formula & symmetry & system & method & directionally averaged hole effective mass (harmonic mean) [m_e] & E$_{strain}$ [meV per atom] & ⟨σ$_∥$⟩ (tension positive) [GPa] \\
\hline
Ge$_2$Si$_3$ & Imma & (010) biaxial strain, ε = +2% & r2SCAN & 0.161 & 10.17 & 3.854 \\